Simulation summary

Crystal  Space group  System  Theory  Remark  Result
zinc-blende GeSi  F-43m  Sb on Si's site, in the growth that favours it most, with chemical potentials relative to the elements of 0 eV for Sb and 0 eV for Si  r²SCAN with HSE06 band edges  not checked against measurements  defect formation energy at the valence band maximum (q = +1) 0.17 eV; formation energy (EF = Eg/2) 0.71 eV
InGaZnO4 (amorphous, low density, 4.75 g/cm³)  -  Ga atom (with a share of the trapped electrons; neighbours O at 1.82, 1.88 and 1.90 Å; nearest metal Zn at 2.59 Å; 1.62 Å from the defect) at an O vacancy (charge 0; the missing O was bonded to 2 Ga and 1 Zn; nearest metals Zn at 1.3 Å, Ga at 1.6 Å, Ga at 1.7 Å, Ga at 3.5 Å and In at 3.8 Å)  LAK ΔSCF on r²SCAN geometries  not checked against measurements; a learned potential made the glass  ΔBE(Ga 2p) relative to the Ga mean in the defect-free film -0.33 eV
ordered In0.125Al0.875N  No. 8  In-site Co (Co_In), ordered alloy  DFT (r2SCAN)  this charge state isn't settled  QTAIM charge of the Co atom with the defect in the +1 charge state 1.45 e
Cu2O(100) with a bridging OH density of 5.6 nm⁻², as a model of the native oxide on Cu  -  reaction TiCl4 → TiCl3* + Cl* (with one of the surface's OH pulled off it and onto the Ti, so that the unit has no bond to the surface), 1.43 nm² supercell, gas pressure 10 Pa  transition-state theory on rev-vdW-DF2//r²SCAN+rVV10  this method missed its lab check on sticking probabilities; includes a rearrangement of the surface  common logarithm of the forward reaction rate coefficient (per second, from the adsorbed state) at 250 °C 12.2